Within r2SCAN meta-GGA, Zr2Si3C5 (space group Imm2) is found to have a near-Fermi-level density of states (DOS, window half-width ≈ 0.2 eV) of 0.112 states/eV per atom, an arithmetic mean of the Voigt and Reuss shear moduli of 86.24 GPa, a Young's modulus E in the Hill approximation of 216.5 GPa, a Hill-averaged Poisson ratio of 0.255, a polycrystalline longitudinal elastic wave velocity v_l of 7.520 km/s and a transverse elastic wave velocity in the polycrystal of 4.312 km/s.
Within r2SCAN meta-GGA, ZrTa5Al3C3 (space group Cm) is found to have a near-Fermi-level density of states (DOS, window half-width ≈ 0.4 eV) of 0.273 states/eV per atom, a highest Γ-point phonon frequency of the simulation cell of 695.9 cm⁻¹ and a mixing enthalpy with respect to R3m Zr2AlC and R3m Ta2AlC of -11.94 meV/atom.
Within r2SCAN+rVV10, Zr2Ni2AlSb (space group I-42d) is found to have a formation energy of -0.8 eV/atom.
Sc2Si (space group P4/nmm) was studied in DFT (PBEsol), where its near-Fermi-level density of states (DOS, window half-width ≈ 0.2 eV) equals 0.854 states/eV per atom, its free-carrier plasma energy averaged over all directions equals 2.554 eV, its basal-plane Drude plasma energy ħω_p equals 2.636 eV, its unscreened plasma frequency along c equals 2.383 eV, its ⟨ρλ⟩ (orientational average) equals 19.27 10⁻¹⁶ Ω m² and its ρλ perpendicular to the c-axis equals 17.29 10⁻¹⁶ Ω m².
Within PET-OMat-S (machine-learned potential), Ta2MnFeRu4 (space group I4/mmm) is found to have a lowest optical-branch frequency at the BZ center (negative for an imaginary mode) of 70.20 cm⁻¹.
In the lab, BaO (Fm-3m) shows a band gap of 4.2 eV (single crystal). Within evGW0@PBEsol, barium monoxide (space group F-43m) is found to have a calculated VBM–CBM gap of 3.7 eV.
Within PET-OMAD-S (machine-learned potential), Rh2GeSb (space group Pmc2_1) is found to have a lowest optical-branch frequency at the BZ center (negative for an imaginary mode) of 78.66 cm⁻¹.
Within HSE06 hybrid DFT, LuCuO2 (space group R-3m) (under biaxial strain of -1% in the (10-10) plane) is found to have a relative change in the (10-10) interplanar spacing of 0.792 %.
Within HSE06+D3, CaAgSeCl (space group R-3m) is found to have a calculated direct gap E_g,dir of 2.631 eV.
Measurements on unstrained MnCo2Sn (L2_1, Fm-3m) find an ordered moment of 4 μB (for Mn). Within r2SCAN+rVV10, MnCo2Sn (space group Fm-3m) (applied [110]–[001] shear of +3.38%) is found to have a near-Fermi-level density of states (DOS, window half-width ≈ 0.2 eV) of 0.410 states/eV per atom, a ⟨v_F⟩ of 4.998 10⁵ m/s, a spin polarization near the Fermi level of 25.12 %, a largest on-site spin moment of 3.429 Bohr magnetons, a strain energy of 5.817 meV/atom and a τ_shear of 4.306 GPa.
ordered AlP0.5As0.5 (space group Pmc2_1) was studied in GLLB-SC, where its calculated direct gap E_g,dir equals 3.000 eV.
Within r2SCAN meta-GGA, Al2BPAs2 (space group P3m1) (under biaxial strain of +1% in the (0001) plane) is found to have a relative change in the (0001) interplanar spacing of -0.419 %.